| Formula | Space group | Case | Functional | Remark | Result |
|---|---|---|---|---|---|
| Hf2BSe | P63/mmc | on the lattice of Hf2CSe | r2SCAN | - | density of states within about 0.2 eV of the Fermi level 0.371 states/eV per atom |
| Ti2Pt2Ni2InAl | P-4m2 | +0.5% uniaxial strain along [001] | r2SCAN+rVV10 | - | density of states within about 0.2 eV of the Fermi level 0.759 states/eV per atom |
| Cu2CdSnS2Te2 | Fmm2 | - | LDA | - | density of states within about 0.2 eV of the Fermi level 0.096 states/eV per atom |
| IrAg3 intermetallic | Pm-3m | - | r2SCAN-L | doubtful | density of states within about 0.2 eV of the Fermi level 0.791 states/eV per atom; mean Fermi velocity 4.383 10⁵ m/s |